First-principles data

formula; space group; case; method; remark; result
CrNa2O3; Cc; He interstitial; r2SCAN; in a cell of 12 atoms; "binding energy for single-He insertion -0.57 eV; volume change on inserting one He atom 19.2 Å3"
La2BeB7; Pnma; (110) surface; r2SCAN+rVV10; -; surface energy σ 2.28 J m⁻²
AgScHfSe4; Imma; (101) surface; the study of adsorption in HSE06 (starting from r2SCAN's structures); -; energy of adsorption of CO from the Heyd–Scuseria–Ernzerhof (HSE06) functional -0.62 eV
Cu2SiTeSe2; Cc; -; HSE06; -; "computed smallest direct band-gap energy Eg,dir 1.61 eV; computed band gap with SOC 1.53 eV"